A gain peak (mostly the Si-H stretch of SiH3 bonded to Si; the highest in wavenumber of 3 such) in the infrared difference spectrum (after less before, reacting groups only, field normal to the surface, 20 cm-1 line width) of the step Si2H6(g) → Si2H5* + H* (at neighbouring atoms of two dimers in one row (bare Si and bare Ge)) on clean Si(001)-(2×1) surface (cell area 2.4 nm²) was studied in r2SCAN+rVV10 (remark: the product may have lower forms), where its harmonic normal-mode frequency equals 2221 1/cm.